First-principles data

| Formula | Method | Remark | Result |
|---|---|---|---|
| Co44Fe30B19Ta7 metallic glass | r2SCAN | a learned potential made the glass | gravimetric density 9.004 g cm⁻³; average coordination number 12.3; average bond length 2.474 Å; formation energy -0.0120 eV/atom |
| a-TiO2-SiO2 (molar ratio 91:9) | r2SCAN | a learned potential made the glass | low-frequency dielectric constant 29.8 |
| a-Si26.4B5.4La3.9O59.1N5.1 | r2SCAN | a learned potential made the glass | low-frequency dielectric constant 5.97 |
| a-B35H25N14Si26 (density 2.157 g/cm³) | r2SCAN | a learned potential made the glass | low-frequency dielectric constant 9.86 |
| a-Te57Si37As6 | r2SCAN | a learned potential made the glass | low-frequency dielectric constant 11.4 |
| a-Al2O3-GeO2 (molar ratio 34.2:65.8) | r2SCAN | a learned potential made the glass | low-frequency dielectric constant 8.33 |
| amorphous Si73P20B7 oxide | r2SCAN with HSE06's shift | a learned potential made the glass | theoretical optical band gap (Tauc) 7.85 eV; n at 633 nm 1.473 |
| a-ZrO2-TiO2-La2O3 (molar ratio 53.8:38.7:7.5) | r2SCAN with HSE06's shift | a learned potential made the glass | theoretical optical band gap (Tauc) 4.46 eV; n at 633 nm 2.226 |
| a-SiO2-K2O (molar ratio 82.4:17.6) | r2SCAN | a learned potential made the glass | low-frequency dielectric constant 5.58 |
| a-La0.5Zr0.31Hf0.19O1.62N0.09 | r2SCAN | a learned potential made the glass | low-frequency dielectric constant 24.8 |
| a-Hf0.66Al0.19Si0.15O0.76N0.76 | r2SCAN | a learned potential made the glass | low-frequency dielectric constant 18.2 |
| a-SiO2-P2O5 (molar ratio 94.2:5.8) | r2SCAN with HSE06's shift | a learned potential made the glass | theoretical optical band gap (Tauc) 7.93 eV; n at 633 nm 1.491 |
| a-Te33Se27Ge25Ga15 | r2SCAN with HSE06's shift | a learned potential made the glass | n at 1550 nm 3.650 |
| a-S50Ge32Te18 | r2SCAN+rVV10 | a learned potential made the glass | gravimetric density 3.529 g cm⁻³; Young's modulus E 18.6 GPa; average coordination number 2.64; average bond length 2.337 Å; formation energy -0.202 eV/atom |
| a-La2O3-Sc2O3 (molar ratio 50:50) | r2SCAN+rVV10 | a learned potential made the glass | gravimetric density 5.336 g cm⁻³; Young's modulus E 104 GPa; average cation CN 6.20; average bond length 2.302 Å; formation energy -3.75 eV/atom |
| a-B35N35C30 (density 2.774 g/cm³) | r2SCAN+rVV10 | a learned potential made the glass | Young's modulus E 352 GPa; average coordination number 3.26; average bond length 1.475 Å; formation energy -0.376 eV/atom; pressure P 9.0 GPa |
| a-Te69Se26Ge5 | r2SCAN+rVV10 | a learned potential made the glass | gravimetric density 5.395 g cm⁻³; Young's modulus E 19.5 GPa; average coordination number 2.27; average bond length 2.695 Å; formation energy 0.0706 eV/atom |
| a-Ge40S60 | r2SCAN+D3 | a learned potential made the glass | formation energy -0.251 eV/atom |
| a-La2O3-TiO2-Nb2O5 (molar ratio 39.7:41.3:19) | r2SCAN | a learned potential made the glass | low-frequency dielectric constant 24.2 |
| a-Se85Ge9Si6 | HSE06 | a learned potential made the glass | theoretical band gap excluding tail states 2.44 eV |
| a-MgO-Al2O3-TiO2 (molar ratio 71.5:21.2:7.3) | HSE06 | a learned potential made the glass | theoretical gap with tail states 4.66 eV |
| amorphous Si65Al35 oxynitride with 22% N | r2SCAN+rVV10 | a learned potential made the glass | gravimetric density 2.730 g cm⁻³; Young's modulus E 131 GPa; average cation CN 4.11; average bond length 1.719 Å; formation energy -2.54 eV/atom |
| Ta50Si37Mo13 metallic glass | r2SCAN | a learned potential made the glass | gravimetric density 11.72 g cm⁻³; average coordination number 12.1; average bond length 2.848 Å; formation energy -0.254 eV/atom |
| amorphous Nb50Ta50 oxide | r2SCAN with HSE06's shift | a learned potential made the glass | theoretical optical band gap (Tauc) 4.27 eV; n at 633 nm 2.168 |